Calculations on carbon disulfide [P4₂/mnm, #136] (under an applied pressure of 4.5 GPa) with HSE06+D3 yield a mean atomic volume of 20.4 Å3/atom.

Calculations on FeCo₂Ni₂ [R3m, #160] ((0001)-plane biaxial strain: -1.5%) with HSE06 (remark: doubtful) yield a mean atomic volume of 11.5 Å3/atom.

Calculations on SrMg₂Ag₄ [I4/mmm, #139] with PBEsol yield a mean atomic volume of 20.6 Å3/atom.

With r2SCAN, we obtain for Ti₅TeS₃ [Cm, #8] a mean atomic volume of 17.5 Å3/atom.